RPBE predicts that O at the (11-24)[1-100] symmetric tilt grain boundary in hcp Ru (1.55 solute atoms per nm²) (remark: the same calculation in r2SCAN missed its lab check) has an energy change on moving the solute from its most stable bulk Ru site to the most stable segregation site (negative if bound) of -1.83 eV.